DFT results

rev-vdW-DF2 gives tetragonal Cd$_2$OF$_2$ (P-4m2, #115) an E$_f$ of -1.70 eV per atom.
PBEsol predicts that ZnWO4·H2O (P-1) has an E$_f$ of -1.65 eV per atom.
HSE06 predicts that α-lithium nitride has an E$_f$ of -0.38 eV per atom. Experimentally, it has a formation enthalpy of -164.93 kJ/mol (298 K, solution calorimetry).
HSE06 predicts that cubic Sr$_2$ZnTeO$_6$ (Fm-3m, #225) has an E$_f$ of -2.04 eV per atom.
r2SCAN+rVV10 gives trigonal Li$_{10}$MgSn$_6$F$_{36}$ (P312, #149) an E$_f$ of -2.98 eV per atom.
r2SCAN gives cubic La$_3$Ga (Pm-3m, #221) an E$_f$ of -0.30 eV per atom.
r2SCAN gives rhombohedral Th$_6$Pd$_5$Au$_3$ (R3, #146) an E$_f$ of -0.79 eV per atom.
r2SCAN gives zircon-type YAsO4 (I41/amd) an E$_f$ of -2.61 eV per atom.
HSE06+D3 gives delafossite AgScO2 (R-3m) an E$_f$ of -2.41 eV per atom.
r2SCAN+rVV10 predicts that tetragonal calcium hydride fluoride (CaHF) (P4$_2$/mmc, #131) has an E$_f$ of -2.47 eV per atom.
rev-vdW-DF2 predicts that orthorhombic Hg$_3$AsF$_6$ (Immm, #71) has an E$_f$ of -1.58 eV per atom.
r2SCAN gives tetragonal TbZrSb (I4/mmm, #139) an E$_f$ of -0.94 eV per atom.
r2SCAN predicts that rhombohedral ordered Ta$_{0.5}$Nb$_{0.5}$C (R3m, #160) has an E$_f$ of -0.61 eV per atom.
PBEsol predicts that tetragonal Ti$_2$Cu$_2$SiP (P4mm, #99) has an E$_f$ of -0.72 eV per atom.
r2SCAN+rVV10 predicts that monoclinic In$_2$Se$_2$S (Cc, #9) has an E$_f$ of -0.67 eV per atom.
r2SCAN gives Ti6C2O (P-31m) an E$_f$ of -1.11 eV per atom.
r2SCAN gives tetragonal Mo$_2$AlSi$_3$ (P4mm, #99) an E$_f$ of -0.41 eV per atom.
HSE06+D3 gives C4H8O2N4 (P-1) an E$_f$ of -0.40 eV per atom.
r2SCAN predicts that orthorhombic Ca$_4$GeSeS$_4$ (Pmn2$_1$, #31) has an E$_f$ of -1.97 eV per atom.
r2SCAN+D4 gives tetragonal aluminum thiophosphate (AlPS$_4$) (P-42c, #112) an E$_f$ of -0.69 eV per atom.
r2SCAN predicts that hexagonal ScHfAl$_3$C$_4$ (P6$_3$mc, #186) has an E$_f$ of -0.58 eV per atom.
PBEsol gives orthorhombic TlCuThTe$_3$ (Cmcm, #63) an E$_f$ of -0.69 eV per atom.
PBE gives hexagonal Ba$_5$Hg$_3$Pb$_3$ (P-6m2, #187) an E$_f$ of -0.47 eV per atom.
r2SCAN predicts that ScCo3B2 (P6/mmm) has an E$_f$ of -0.46 eV per atom.